First-principles data

Zr6Mn7 (C2/m) was studied in r2SCAN, where its elongation of the equilibrium crystal habit equals 1.01, its particle flatness (Wulff model) equals 1.02, its weighted surface energy γ̄ (Wulff shape) equals 1.802 J/m^2, its formation energy at a particle size of 5 nm equals 0.149 eV per atom and its sphericity of the Wulff shape equals 0.97.